| Formula | System | Theory | Remark | Energy change on moving the solute from a substitutional site in bulk Ru to the segregation site [eV] |
|---|---|---|---|---|
| P at the (11-22)[1-100] symmetric tilt grain boundary in hcp Ru | substituting for Ru 1.2 Å from the boundary plane, one solute atom per 0.95 nm² | DFT-r2SCAN | this method missed its lab check | -0.64 |